formula, symmetry, functional, result
CdAsP, No. 24, DFT (r2SCAN), bulk modulus B0 48 GPa
PtAu₂Al₆, No. 164, "r2SCAN, from the optical spectrum", conduction-electron plasma energy 7.41 eV
rock-salt MgSe, Fm-3m, DFT (r2SCAN), mean atomic volume 20.4 A^3/atom
Pt2Mo-type MoNi2, Immm, OFR2, crystallographic density Dx 9.90 g/cc; DOS(EF) 0.72 per eV per atom
LaYTi₂O₅S₂, No. 129, DFT (r2SCAN), crystallographic density Dx 4.55 g/cc; energy relative to competing phases 9 meV per atom; crystal binding energy relative to isolated atoms 6.60 eV per atom
ramsdellite manganese dioxide, No. 62, r2SCAN+U, shear modulus 83 GPa; modulus of elasticity 211 GPa
zircon-type yttrium arsenate, -, "r2SCAN, quasi-harmonic to first order", "r²SCAN orientation-averaged coefficient of linear thermal expansion at 300 K 3.8 10⁻⁶/K; mean αL (r²SCAN, 300–1000 K) 4.9 10⁻⁶/K; average Grüneisen parameter at 300 K (r2SCAN) 0.66; αV BT (300 K, r²SCAN) 1.51 MPa/K"
Si₈Sb₆As₈Te₉, No. 149, hybrid DFT (HSE06), calculated minimum direct energy gap 0.87 eV